Calculated properties

Pd3NiTiZr2As4 (Pm); DFT (r2SCAN); magnitude of C_Q(Ni) 6.90 MHz; maximum nickel nuclear quadrupole resonance (NQR) frequency 3.59 MHz
K4LiNp3O12 (I4/mmm); r2SCAN+U; magnitude of C_Q(Li) 0.022 MHz; maximum lithium nuclear quadrupole resonance (NQR) frequency 0.011 MHz